Compound & System & Method & Remark & Lower bound on the base-10 logarithm of the uptake rate on Mo(110) relative to Si3N4 at 250 °C & Upper limit of the common logarithm of the uptake rate on Mo(110) divided by that on Si3N4, 250 °C \\
\hline
Mo(110) (bare) against a-Si3N4 terminated by NH2 at 4.3 per nm² and NH at 4.3 per nm² & initial uptake of MoCl5 after the inhibitor pivalic acid (100 Pa; a full layer wherever it stays), at 10 Pa precursor & transition-state theory on optB88-vdW//r2SCAN+rVV10 (no better than guessing on published processes) & r2SCAN+rVV10 missed its lab check on sticking probabilities; first steps on ideal surfaces, not a film's selectivity; one patch of a glass that a learned potential made; the limits are for a further step that takes 1 s or no time; the slab has a lower form; this approach missed its lab check on selectivity; uptake on Si3N4 may be too low & 53.0 & 55.6 \\